We ran LDA+SOC on ZrS2 (P-3m1) and found that its calculated smallest direct gap is 1.287 eV.

We ran HSE06@PBE on BaSrZr2O6 (P4/mmm) (-1% biaxial strain in the (001) plane) and found that its calculated smallest direct gap is 5.413 eV.

We ran HSE06@PBE on a 2D sheet of BiSb3S6 and found that its calculated smallest direct gap is 1.934 eV.

When Cu2S (Pn-3m) is calculated with PBEsol, the calculated smallest direct gap is 1.302 eV. In experiments on Cu2S (γ), the smallest direct gap is 1.7 eV (film, 300 K, transmission and reflection).